{"compound": "Ni4Cd2Ga3", "space_group": "#139", "method": "r2SCAN meta-GGA", "net magnetic moment [μB/atom]": 0.00}
{"compound": "Sc3ZrN", "space_group": "#166", "method": "r2SCAN meta-GGA", "remark": "the magnetic order is undecided", "net magnetic moment [μB/atom]": 0.00}
{"compound": "Cs2Cu3Au3S4", "space_group": "P-1", "method": "r2SCAN+rVV10", "net magnetic moment [μB/atom]": 0.00}
{"compound": "CoRuAlSi", "space_group": "#129", "method": "r2SCAN meta-GGA", "remark": "the magnetic order is undecided", "net magnetic moment [μB/atom]": 0.12}
{"compound": "ordered K0.25Na0.75GaTe2", "space_group": "#3", "method": "r2SCAN+rVV10", "net magnetic moment [μB/atom]": 0.00}
{"compound": "Sr3C14O3", "space_group": "#2", "method": "r2SCAN+rVV10", "net magnetic moment [μB/atom]": 0.00}
{"compound": "Ni9Pt", "space_group": "I4/mmm", "method": "r2SCAN meta-GGA", "net magnetic moment [μB/atom]": 0.72}
{"compound": "WIr8Tl", "space_group": "#63", "method": "r2SCAN meta-GGA", "net magnetic moment [μB/atom]": 0.00}
{"compound": "Lu2YO3(OH)Se", "space_group": "R-3m", "method": "optB86b-vdW", "net magnetic moment [μB/atom]": 0.00}
{"compound": "iridium diboride (IrB2)", "space_group": "#12", "method": "r2SCAN meta-GGA", "net magnetic moment [μB/atom]": 0.00}
{"compound": "In8Ga6AlMoF32", "space_group": "#10", "method": "r2SCANh", "remark": "the magnetic order is undecided", "net magnetic moment [μB/atom]": 0.06}
{"compound": "Zn16Sn16O47S", "space_group": "#1", "method": "r2SCANh", "net magnetic moment [μB/atom]": 0.00}
{"compound": "Ti2NbTc2", "space_group": "#166", "method": "r2SCAN meta-GGA", "net magnetic moment [μB/atom]": 0.00}
{"compound": "Pd5Pb3", "space_group": "#15", "method": "r2SCAN meta-GGA", "net magnetic moment [μB/atom]": 0.00}
{"compound": "RbGa3", "space_group": "#119", "method": "r2SCAN+rVV10", "net magnetic moment [μB/atom]": 0.00}
{"compound": "TiVCN", "space_group": "#160", "method": "r2SCAN meta-GGA", "net magnetic moment [μB/atom]": 0.00}